| Crystal | Space group | System | Theory | Result |
|---|---|---|---|---|
| InTiHf3 | Imm2, orthorhombic | - | r2SCAN | density of states within about 0.4 eV of the Fermi level 0.990 states/eV per atom; highest zone-centre vibration of the computed cell 217.5 cm⁻¹; energy of mixing from Ti4In and Hf4In in the Immm structure 6.860 meV/atom |
| Ti5Mg | P-6m2, hexagonal | at 10 GPa | HSE03 | lowest optical phonon at the zone centre (negative if imaginary) 53.69 cm⁻¹ |
| ZnSrS2O8 | P-3m1, trigonal | - | PBEsol | lowest optical phonon at the zone centre (negative if imaginary) -86.09 cm⁻¹ |
| In2Ni2Sb | P-3m1, trigonal | on the lattice of Au2In2Sb | r2SCAN+rVV10 | density of states within about 0.2 eV of the Fermi level 0.562 states/eV per atom |
| scheelite LuNbO4 | I41/a | +1% biaxial strain in the (001) plane, other dimensions held | HSE12s | computed band gap 5.58 eV |
| Ga2BaS2Se2 | Cccm, orthorhombic | - | r2SCAN | volume 27.8 Å³ per atom |
| LiAlI4 | I-4 | - | PBEsol | elastic Debye temperature 91.93 K |
| Sr2ZrTiO6 | C2/m | - | r2SCAN0 | computed smallest direct gap 5.313 eV |